First-principles data

When CaInN in P4/nmm, No. 129 is calculated with DFT (LDA), the ΔEf is -0.81 eV/atom.

When YAu2In in Fm-3m (on the lattice of ZrAu2In) is calculated with vdW-DF2 (remark: doubtful), the Fermi-surface average of vF is 8.026 10⁵ m/s.